| Formula | Case | Theory | Remark | Shortest edge of the pseudocubic cell [Å] | Middle edge of the pseudocubic cell [Å] | Longest edge of the pseudocubic cell [Å] |
|---|---|---|---|---|---|---|
| t-HfO₂:Y (P42/nmc) with 12.5% Y on the cation sublattice and 3.12% charge-compensating V_O on the O sublattice | clamped to the polar phase's (001) plane at +2% biaxial strain, in its own lowest orientation, one quasi-random Hf28Y4O62 cell | DFT-PBEsol | not checked against measurements; the tetragonal cell is distorted, and is tetragonal only on average | 5.076 | 5.156 | 5.344 |